First-principles data

Within r2SCAN+rVV10, CePuPBr2 (space group P3m1) is found to have an interband imaginary permittivity ε″ at 0.5 eV of 13, an interband imaginary permittivity ε″ at 0.75 eV of 19, an interband imaginary permittivity ε″ at 1 eV of 11, an interband imaginary permittivity ε″ at 1.25 eV of 4.5, an interband imaginary permittivity ε″ at 1.5 eV of 4.0 and an interband imaginary permittivity ε″ at 2 eV of 2.3.